{"compound": "freestanding (011)-oriented Hf0.5Zr0.5O2 thin film 8 cation layers thick, cut from the ferroelectric orthorhombic Pca2_1 phase", "system": "polar axis c, Hf and Zr in alternate planes, at +3% biaxial strain, with 1 × (OH⁻ added on the positive face and H⁺ added on the negative face) per 40 Å² cell", "method": "r2SCAN+rVV10", "remark": "not checked against measurements", "cation interlayer distance d_7,8, counted from the positive polar face [Å]": 1.508}
{"compound": "a free-standing (100) film of 8 cation layers cut from tetragonal (P42/nmc) HfO2", "system": "indexed on a 3.6 × 3.6 × 5.2 Å cell, 1×2 cell, bare", "method": "r2SCAN+rVV10", "remark": "not checked against measurements; it may have no barrier to the lower form; only metastable", "out-of-plane distance between metal-ion layers 7 and 8, numbered from the termination with the higher vacuum level [Å]": 1.368}
{"compound": "freestanding (011)-oriented ZrO2 thin film 12 cation layers thick, cut from the ferroelectric orthorhombic Pca2_1 phase", "system": "without surface passivation, polar axis along [001], surfaces designated by the film's polarization as cut", "method": "r2SCAN+rVV10", "remark": "not checked against measurements; the film left that phase as it relaxed, and what it became depends on the search", "cation interlayer distance d_7,8, counted from the positive polar face [Å]": 1.371, "cation interlayer distance d_8,9, counted from the positive polar face [Å]": 2.346, "cation interlayer distance d_9,10, counted from the positive polar face [Å]": 1.310, "cation interlayer distance d_10,11, counted from the positive polar face [Å]": 2.493, "cation interlayer distance d_11,12, counted from the positive polar face [Å]": 1.139}